Relaxed structures from a DFT study of CF2C(O)CHC(CF)O adsorbed on Al/Cu-terminated η2-CuAl(001) (axes b < c < a)

They can include metastable forms and reference structures, such as a clean host or a free molecule. Learned potentials proposed many of the starting structures, and made any amorphous part.

A slab (Al72C5Cu66F3HO2), relaxed in rev-vdW-DF2 with the first 96 atoms held:
149
Lattice="12.7364 0 0 -3.9308 11.6078 0 0 0 27.5" pbc="T T F"
Al 2.988 1.012 6
Al 9.356 1.012 6
Cu 0.957 2.48 6.026
Cu 7.325 2.48 6.026
Al 1.677 4.881 6
Al 8.045 4.881 6
Cu -0.354 6.35 6.026
Cu 6.015 6.35 6.026
Al 0.367 8.75 6
Al 6.735 8.75 6
Cu -1.664 10.219 6.026
Cu 4.704 10.219 6.026
Al 0.236 0.08 6.053
Al 6.604 0.08 6.053
Al -1.074 3.949 6.053
Al 5.294 3.949 6.053
Al -2.385 7.819 6.053
Al 3.984 7.819 6.053
Cu 3.058 3.192 7.314
Cu 9.426 3.192 7.314
Cu 1.748 7.061 7.314
Cu 8.116 7.061 7.314
Cu 0.438 10.931 7.314
Cu 6.806 10.931 7.314
Cu 5.284 1.789 7.399
Cu 11.652 1.789 7.399
Cu 3.973 5.659 7.399
Cu 10.341 5.659 7.399
Cu 2.663 9.528 7.399
Cu 9.031 9.528 7.399
Al 0.909 2.464 8.638
Al 7.277 2.464 8.638
Al -0.401 6.334 8.638
Al 5.967 6.334 8.638
Al -1.711 10.203 8.638
Al 4.657 10.203 8.638
Al 3.487 1.181 8.86
Al 9.855 1.181 8.86
Al 2.177 5.05 8.86
Al 8.545 5.05 8.86
Al 0.866 8.919 8.86
Al 7.235 8.919 8.86
Al 4.754 3.767 9.083
Al 11.123 3.767 9.083
Al 3.444 7.636 9.083
Al 9.812 7.636 9.083
Al 2.134 11.505 9.083
Al 8.502 11.505 9.083
Cu 1.69 0.572 10.321
Cu 8.059 0.572 10.321
Cu 0.38 4.442 10.321
Cu 6.748 4.442 10.321
Cu -0.93 8.311 10.321
Cu 5.438 8.311 10.321
Cu 2.605 3.039 10.406
Cu 8.974 3.039 10.406
Cu 1.295 6.908 10.406
Cu 7.663 6.908 10.406
Cu -0.015 10.777 10.406
Cu 6.353 10.777 10.406
Al 3.986 1.35 11.72
Al 10.354 1.35 11.72
Al 0.37 2.282 11.668
Al 6.738 2.282 11.668
Cu 4.707 3.75 11.694
Cu 11.075 3.75 11.694
Al 2.676 5.219 11.72
Al 9.044 5.219 11.72
Al -0.941 6.151 11.668
Al 5.427 6.151 11.668
Cu 3.397 7.62 11.694
Cu 9.765 7.62 11.694
Al 1.366 9.088 11.72
Al 7.734 9.088 11.72
Al -2.251 10.02 11.668
Al 4.117 10.02 11.668
Cu 2.086 11.489 11.694
Cu 8.455 11.489 11.694
Cu 1.75 0.593 12.982
Cu 8.119 0.593 12.982
Cu 0.44 4.462 12.982
Cu 6.808 4.462 12.982
Cu -0.87 8.331 12.982
Cu 5.498 8.331 12.982
Cu 2.666 3.059 13.067
Cu 9.034 3.059 13.067
Cu 1.355 6.928 13.067
Cu 7.723 6.928 13.067
Cu 0.045 10.798 13.067
Cu 6.413 10.798 13.067
Al 4.659 3.734 14.305
Al 11.028 3.734 14.305
Al 3.349 7.604 14.305
Al 9.717 7.604 14.305
Al 2.039 11.473 14.305
Al 8.407 11.473 14.305
Al 0.845 2.446 14.545
Al -1.778 10.195 14.526
Al 7.242 2.412 14.558
Al -0.382 6.326 14.618
Al 5.94 6.354 14.598
Al 4.594 10.183 14.554
Al 9.823 1.146 14.727
Al 8.535 5.032 14.667
Al 3.443 1.166 14.777
Al 2.138 4.995 14.766
Al 0.813 8.938 14.754
Al 7.173 8.935 14.758
Cu 6.337 4.287 16.006
Cu 10.498 5.702 15.96
Cu 11.815 1.839 16.071
Cu 5.449 1.886 16.111
Cu 4.112 5.697 16.064
Cu -1.354 8.156 16.074
Cu 2.81 9.563 16.079
Cu 9.195 9.586 16.064
Cu 1.247 0.435 16.168
Cu 7.574 0.416 16.196
Cu -0.091 4.307 16.165
Cu 4.959 8.132 16.19
Cu 8.392 5.112 17.07
Al 7.734 11.217 17.14
Cu 9.702 1.11 17.193
Al 2.642 7.358 17.18
Al 1.372 11.242 17.151
Cu 3.362 1.195 17.299
Al 1.378 2.655 17.297
Cu 1.98 5.03 17.296
Al 9.201 7.452 17.312
Cu 0.682 8.808 17.28
Cu 7.101 8.765 17.261
Al -1.268 10.35 17.279
Al 5.1 10.324 17.311
Al 7.729 2.62 17.448
Al 10.469 3.484 17.382
Al 4.186 3.626 17.43
Al 6.24 6.394 17.502
Al -0.265 6.392 17.706
F 10.121 7.504 19.049
O 10.614 3.922 19.129
F 5.117 4.146 19.124
C -1.778 6.197 19.071
O 7.521 3.163 19.179
C 10.098 5.148 19.331
C 6.207 5.24 19.265
C 7.546 4.473 19.35
C 8.649 5.332 19.484
H 8.355 6.348 19.753
F 5.873 5.811 20.451

A slab (Al72C5Cu66F3HO2), relaxed in rev-vdW-DF2 with the first 96 atoms held:
149
Lattice="12.7364 0 0 -3.9308 11.6078 0 0 0 27.5" pbc="T T F"
Al 2.988 1.012 6
Al 9.356 1.012 6
Cu 0.957 2.48 6.026
Cu 7.325 2.48 6.026
Al 1.677 4.881 6
Al 8.045 4.881 6
Cu -0.354 6.35 6.026
Cu 6.015 6.35 6.026
Al 0.367 8.75 6
Al 6.735 8.75 6
Cu -1.664 10.219 6.026
Cu 4.704 10.219 6.026
Al 0.236 0.08 6.053
Al 6.604 0.08 6.053
Al -1.074 3.949 6.053
Al 5.294 3.949 6.053
Al -2.385 7.819 6.053
Al 3.984 7.819 6.053
Cu 3.058 3.192 7.314
Cu 9.426 3.192 7.314
Cu 1.748 7.061 7.314
Cu 8.116 7.061 7.314
Cu 0.438 10.931 7.314
Cu 6.806 10.931 7.314
Cu 5.284 1.789 7.399
Cu 11.652 1.789 7.399
Cu 3.973 5.659 7.399
Cu 10.341 5.659 7.399
Cu 2.663 9.528 7.399
Cu 9.031 9.528 7.399
Al 0.909 2.464 8.638
Al 7.277 2.464 8.638
Al -0.401 6.334 8.638
Al 5.967 6.334 8.638
Al -1.711 10.203 8.638
Al 4.657 10.203 8.638
Al 3.487 1.181 8.86
Al 9.855 1.181 8.86
Al 2.177 5.05 8.86
Al 8.545 5.05 8.86
Al 0.866 8.919 8.86
Al 7.235 8.919 8.86
Al 4.754 3.767 9.083
Al 11.123 3.767 9.083
Al 3.444 7.636 9.083
Al 9.812 7.636 9.083
Al 2.134 11.505 9.083
Al 8.502 11.505 9.083
Cu 1.69 0.572 10.321
Cu 8.059 0.572 10.321
Cu 0.38 4.442 10.321
Cu 6.748 4.442 10.321
Cu -0.93 8.311 10.321
Cu 5.438 8.311 10.321
Cu 2.605 3.039 10.406
Cu 8.974 3.039 10.406
Cu 1.295 6.908 10.406
Cu 7.663 6.908 10.406
Cu -0.015 10.777 10.406
Cu 6.353 10.777 10.406
Al 3.986 1.35 11.72
Al 10.354 1.35 11.72
Al 0.37 2.282 11.668
Al 6.738 2.282 11.668
Cu 4.707 3.75 11.694
Cu 11.075 3.75 11.694
Al 2.676 5.219 11.72
Al 9.044 5.219 11.72
Al -0.941 6.151 11.668
Al 5.427 6.151 11.668
Cu 3.397 7.62 11.694
Cu 9.765 7.62 11.694
Al 1.366 9.088 11.72
Al 7.734 9.088 11.72
Al -2.251 10.02 11.668
Al 4.117 10.02 11.668
Cu 2.086 11.489 11.694
Cu 8.455 11.489 11.694
Cu 1.75 0.593 12.982
Cu 8.119 0.593 12.982
Cu 0.44 4.462 12.982
Cu 6.808 4.462 12.982
Cu -0.87 8.331 12.982
Cu 5.498 8.331 12.982
Cu 2.666 3.059 13.067
Cu 9.034 3.059 13.067
Cu 1.355 6.928 13.067
Cu 7.723 6.928 13.067
Cu 0.045 10.798 13.067
Cu 6.413 10.798 13.067
Al 4.659 3.734 14.305
Al 11.028 3.734 14.305
Al 3.349 7.604 14.305
Al 9.717 7.604 14.305
Al 2.039 11.473 14.305
Al 8.407 11.473 14.305
Al 7.226 2.463 14.528
Al -0.465 6.313 14.544
Al 5.896 6.304 14.544
Al 4.608 10.171 14.545
Al 0.873 2.497 14.575
Al -1.671 10.188 14.644
Al 3.489 1.165 14.733
Al 9.827 1.169 14.744
Al 7.137 8.872 14.746
Al 8.482 5.042 14.763
Al 2.116 5.065 14.765
Al 0.804 8.888 14.794
Cu 9.103 9.571 15.947
Cu 1.318 0.463 16.002
Cu 5.475 1.835 16.034
Cu 7.698 0.435 16.09
Cu 11.839 1.798 16.052
Cu 4.123 5.703 16.092
Cu 10.488 5.705 16.062
Cu 2.812 9.575 16.074
Cu -0.096 4.272 16.182
Cu 6.278 4.278 16.185
Cu -1.42 8.17 16.175
Cu 4.966 8.153 16.186
Al 3.93 3.45 17.134
Cu 3.405 1.032 17.229
Al 10.396 3.493 17.154
Al 2.647 7.38 17.171
Al 9.087 7.394 17.172
Cu 9.786 1.102 17.27
Al 7.721 2.584 17.309
Cu 1.993 4.965 17.269
Cu 8.4 4.986 17.28
Al -0.01 6.491 17.324
Al 6.412 6.488 17.304
Cu 7.103 8.892 17.273
Cu 0.667 8.956 17.29
Al 5.149 10.362 17.304
Al 1.817 11.323 17.408
Al 7.976 11.305 17.463
Al 1.163 2.536 17.565
Al -2.06 10.231 17.631
O -0.723 10.089 18.818
O -3.319 11.17 18.812
C 4.788 0.227 19.047
C -0.42 11.343 19.308
C 0.492 1.864 19.497
C 1.17 0.546 19.599
F 5.128 1.382 19.726
F 11.845 1.758 19.655
C 2.493 0.54 19.946
H 2.853 1.417 20.482
F 0.918 2.744 20.47

A slab (Al72C5Cu66F3HO2), relaxed in rev-vdW-DF2 with the first 96 atoms held:
149
Lattice="12.7364 0 0 -3.9308 11.6078 0 0 0 27.5" pbc="T T F"
Al 2.988 1.012 6
Al 9.356 1.012 6
Cu 0.957 2.48 6.026
Cu 7.325 2.48 6.026
Al 1.677 4.881 6
Al 8.045 4.881 6
Cu -0.354 6.35 6.026
Cu 6.015 6.35 6.026
Al 0.367 8.75 6
Al 6.735 8.75 6
Cu -1.664 10.219 6.026
Cu 4.704 10.219 6.026
Al 0.236 0.08 6.053
Al 6.604 0.08 6.053
Al -1.074 3.949 6.053
Al 5.294 3.949 6.053
Al -2.385 7.819 6.053
Al 3.984 7.819 6.053
Cu 3.058 3.192 7.314
Cu 9.426 3.192 7.314
Cu 1.748 7.061 7.314
Cu 8.116 7.061 7.314
Cu 0.438 10.931 7.314
Cu 6.806 10.931 7.314
Cu 5.284 1.789 7.399
Cu 11.652 1.789 7.399
Cu 3.973 5.659 7.399
Cu 10.341 5.659 7.399
Cu 2.663 9.528 7.399
Cu 9.031 9.528 7.399
Al 0.909 2.464 8.638
Al 7.277 2.464 8.638
Al -0.401 6.334 8.638
Al 5.967 6.334 8.638
Al -1.711 10.203 8.638
Al 4.657 10.203 8.638
Al 3.487 1.181 8.86
Al 9.855 1.181 8.86
Al 2.177 5.05 8.86
Al 8.545 5.05 8.86
Al 0.866 8.919 8.86
Al 7.235 8.919 8.86
Al 4.754 3.767 9.083
Al 11.123 3.767 9.083
Al 3.444 7.636 9.083
Al 9.812 7.636 9.083
Al 2.134 11.505 9.083
Al 8.502 11.505 9.083
Cu 1.69 0.572 10.321
Cu 8.059 0.572 10.321
Cu 0.38 4.442 10.321
Cu 6.748 4.442 10.321
Cu -0.93 8.311 10.321
Cu 5.438 8.311 10.321
Cu 2.605 3.039 10.406
Cu 8.974 3.039 10.406
Cu 1.295 6.908 10.406
Cu 7.663 6.908 10.406
Cu -0.015 10.777 10.406
Cu 6.353 10.777 10.406
Al 3.986 1.35 11.72
Al 10.354 1.35 11.72
Al 0.37 2.282 11.668
Al 6.738 2.282 11.668
Cu 4.707 3.75 11.694
Cu 11.075 3.75 11.694
Al 2.676 5.219 11.72
Al 9.044 5.219 11.72
Al -0.941 6.151 11.668
Al 5.427 6.151 11.668
Cu 3.397 7.62 11.694
Cu 9.765 7.62 11.694
Al 1.366 9.088 11.72
Al 7.734 9.088 11.72
Al -2.251 10.02 11.668
Al 4.117 10.02 11.668
Cu 2.086 11.489 11.694
Cu 8.455 11.489 11.694
Cu 1.75 0.593 12.982
Cu 8.119 0.593 12.982
Cu 0.44 4.462 12.982
Cu 6.808 4.462 12.982
Cu -0.87 8.331 12.982
Cu 5.498 8.331 12.982
Cu 2.666 3.059 13.067
Cu 9.034 3.059 13.067
Cu 1.355 6.928 13.067
Cu 7.723 6.928 13.067
Cu 0.045 10.798 13.067
Cu 6.413 10.798 13.067
Al 4.659 3.734 14.305
Al 11.028 3.734 14.305
Al 3.349 7.604 14.305
Al 9.717 7.604 14.305
Al 2.039 11.473 14.305
Al 8.407 11.473 14.305
Al 0.849 2.444 14.533
Al 7.224 2.451 14.541
Al 5.905 6.302 14.531
Al -1.766 10.173 14.549
Al -0.465 6.33 14.565
Al 4.618 10.202 14.568
Al 9.812 1.191 14.741
Al 8.52 5.031 14.718
Al 3.426 1.161 14.77
Al 2.126 5.031 14.772
Al 0.812 8.898 14.75
Al 7.216 8.888 14.753
Cu 2.826 9.539 16.03
Cu 7.605 0.425 16.105
Cu 5.44 1.821 16.066
Cu 11.82 1.851 16.064
Cu 6.287 4.261 16.114
Cu 4.118 5.76 16.075
Cu 10.488 5.752 16.11
Cu 5.02 8.174 16.077
Cu 9.201 9.557 16.05
Cu 1.23 0.411 16.182
Cu -0.062 4.31 16.166
Cu -1.423 8.143 16.249
Al 10.366 3.515 17.131
Al 7.699 11.224 17.122
Cu 9.699 1.128 17.233
Al 4.041 3.537 17.162
Cu 8.39 4.996 17.172
Cu 0.763 8.854 17.239
Cu 7.067 8.86 17.244
Al 1.459 11.232 17.225
Cu 3.363 1.122 17.29
Al 1.378 2.636 17.285
Al 7.697 2.603 17.316
Cu 2.077 5.053 17.296
Al 0.13 6.51 17.306
Al -1.261 10.345 17.323
Al 6.295 6.362 17.367
Al 9.106 7.382 17.52
Al 4.925 10.355 17.484
Al 2.966 7.499 17.61
O 6.276 6.54 19.137
C 8.075 8.124 19.08
O 3.786 7.831 19.182
C 4.074 10.181 19.412
C 6.752 7.74 19.491
F 2.681 10.36 19.481
C 4.522 8.79 19.71
F 8.531 9.283 19.721
C 5.858 8.689 20.089
F 4.602 11.133 20.257
H 6.31 9.596 20.486

A slab (Al72C5Cu66F3HO2), relaxed in rev-vdW-DF2 with the first 96 atoms held:
149
Lattice="12.7364 0 0 -3.9308 11.6078 0 0 0 27.5" pbc="T T F"
Al 2.988 1.012 6
Al 9.356 1.012 6
Cu 0.957 2.48 6.026
Cu 7.325 2.48 6.026
Al 1.677 4.881 6
Al 8.045 4.881 6
Cu -0.354 6.35 6.026
Cu 6.015 6.35 6.026
Al 0.367 8.75 6
Al 6.735 8.75 6
Cu -1.664 10.219 6.026
Cu 4.704 10.219 6.026
Al 0.236 0.08 6.053
Al 6.604 0.08 6.053
Al -1.074 3.949 6.053
Al 5.294 3.949 6.053
Al -2.385 7.819 6.053
Al 3.984 7.819 6.053
Cu 3.058 3.192 7.314
Cu 9.426 3.192 7.314
Cu 1.748 7.061 7.314
Cu 8.116 7.061 7.314
Cu 0.438 10.931 7.314
Cu 6.806 10.931 7.314
Cu 5.284 1.789 7.399
Cu 11.652 1.789 7.399
Cu 3.973 5.659 7.399
Cu 10.341 5.659 7.399
Cu 2.663 9.528 7.399
Cu 9.031 9.528 7.399
Al 0.909 2.464 8.638
Al 7.277 2.464 8.638
Al -0.401 6.334 8.638
Al 5.967 6.334 8.638
Al -1.711 10.203 8.638
Al 4.657 10.203 8.638
Al 3.487 1.181 8.86
Al 9.855 1.181 8.86
Al 2.177 5.05 8.86
Al 8.545 5.05 8.86
Al 0.866 8.919 8.86
Al 7.235 8.919 8.86
Al 4.754 3.767 9.083
Al 11.123 3.767 9.083
Al 3.444 7.636 9.083
Al 9.812 7.636 9.083
Al 2.134 11.505 9.083
Al 8.502 11.505 9.083
Cu 1.69 0.572 10.321
Cu 8.059 0.572 10.321
Cu 0.38 4.442 10.321
Cu 6.748 4.442 10.321
Cu -0.93 8.311 10.321
Cu 5.438 8.311 10.321
Cu 2.605 3.039 10.406
Cu 8.974 3.039 10.406
Cu 1.295 6.908 10.406
Cu 7.663 6.908 10.406
Cu -0.015 10.777 10.406
Cu 6.353 10.777 10.406
Al 3.986 1.35 11.72
Al 10.354 1.35 11.72
Al 0.37 2.282 11.668
Al 6.738 2.282 11.668
Cu 4.707 3.75 11.694
Cu 11.075 3.75 11.694
Al 2.676 5.219 11.72
Al 9.044 5.219 11.72
Al -0.941 6.151 11.668
Al 5.427 6.151 11.668
Cu 3.397 7.62 11.694
Cu 9.765 7.62 11.694
Al 1.366 9.088 11.72
Al 7.734 9.088 11.72
Al -2.251 10.02 11.668
Al 4.117 10.02 11.668
Cu 2.086 11.489 11.694
Cu 8.455 11.489 11.694
Cu 1.75 0.593 12.982
Cu 8.119 0.593 12.982
Cu 0.44 4.462 12.982
Cu 6.808 4.462 12.982
Cu -0.87 8.331 12.982
Cu 5.498 8.331 12.982
Cu 2.666 3.059 13.067
Cu 9.034 3.059 13.067
Cu 1.355 6.928 13.067
Cu 7.723 6.928 13.067
Cu 0.045 10.798 13.067
Cu 6.413 10.798 13.067
Al 4.659 3.734 14.305
Al 11.028 3.734 14.305
Al 3.349 7.604 14.305
Al 9.717 7.604 14.305
Al 2.039 11.473 14.305
Al 8.407 11.473 14.305
Al 7.224 2.444 14.534
Al 5.91 6.316 14.546
Al -1.778 10.143 14.529
Al 0.954 2.478 14.635
Al -0.436 6.354 14.589
Al 4.61 10.184 14.552
Al 3.475 1.119 14.747
Al 9.813 1.174 14.706
Al 0.814 8.939 14.749
Al 2.151 5.042 14.772
Al 8.493 5.032 14.767
Al 7.193 8.901 14.79
Cu 1.282 0.415 16.007
Cu 11.797 1.887 15.963
Cu -0.034 4.318 15.965
Cu 7.595 0.406 16.142
Cu 5.45 1.843 16.058
Cu 4.157 5.704 16.108
Cu 10.519 5.659 16.067
Cu 2.827 9.578 16.067
Cu 9.189 9.631 16.138
Cu 6.313 4.281 16.166
Cu -1.385 8.138 16.189
Cu 4.996 8.158 16.198
Al 1.373 11.271 17.148
Cu 9.727 1.094 17.164
Al 3.983 3.476 17.165
Al 2.656 7.362 17.158
Al 9.121 7.377 17.186
Cu 3.292 1.164 17.276
Al 7.787 2.613 17.263
Cu 2.013 4.968 17.266
Cu 8.46 4.975 17.286
Al 6.466 6.496 17.295
Cu 0.72 8.895 17.252
Cu 7.138 8.937 17.326
Al -1.285 10.368 17.292
Al 5.147 10.367 17.301
Al 10.542 3.49 17.493
Al 0.001 6.517 17.543
Al 7.961 11.457 17.452
Al 1.088 2.183 17.77
O 0.907 3.713 18.74
O -0.082 1.091 18.823
C -0.574 5.507 19.134
C -0.306 4.152 19.2
C 11.392 3.151 19.442
C 11.719 1.728 19.65
F -1.786 5.862 19.731
H 10.612 3.504 20.125
C 11.062 0.945 20.525
F 7.32 11.237 20.637
F 10.13 1.376 21.369
